{"compound": "ZnIn₂", "space_group": "I4/mcm", "system": "(101) facet, t_film = 6.5 Å", "method": "DFT-PBE", "mean distance to the nearest neighbour [Å]": 2.872, "distance between the film's outermost nuclei [Å]": 5.294, "shortest distance between two atoms [Å]": 2.701}
{"compound": "Nb₃Te₄", "space_group": "P6₃/m", "system": "(0001) facet, t_film = 3.7 Å", "method": "DFT-PBE", "mean distance to the nearest neighbour [Å]": 2.735, "distance between the film's outermost nuclei [Å]": 5.147, "shortest distance between two atoms [Å]": 2.731}
{"compound": "NbTiN2", "space_group": "P3m1", "system": "(11-20) surface, 9.6 Å film", "method": "DFT-PBE", "mean distance to the nearest neighbour [Å]": 1.957, "distance between the film's outermost nuclei [Å]": 8.165, "shortest distance between two atoms [Å]": 1.901}
{"compound": "thorium silicate", "space_group": "I4₁/amd", "system": "(110) facet, t_film = 7.6 Å", "method": "DFT-r2SCAN", "mean distance to the nearest neighbour [Å]": 1.754, "distance between the film's outermost nuclei [Å]": 6.864, "shortest distance between two atoms [Å]": 1.628}